crystal, case, method, remark, q_Bader(reacting Si) at the TS [e], q_Bader(reacting C) at the TS [e], q_Bader(reacting O) at the TS [e], q_Bader(reacting H) at the TS [e]
"SiO2 (amorphous, Si-CH3 coverage 4.1 nm⁻²)", "etch step (*O)3Si(CH3) + H2O(g) → (*O)3Si(OH) + CH4(g) (H2O replacing CH3), Si site with initial Si-O bond lengths of 1.62, 1.64 and 1.67 Å and Si-C of 1.85 Å, cleavage of the 1.85 Å bond, 1.45 nm² surface cell", r²SCAN+rVV10, one patch of a glass that a learned potential made; one site of one small amorphous model; charges from the smooth valence density, 3.15, -0.57, -1.35, 0.47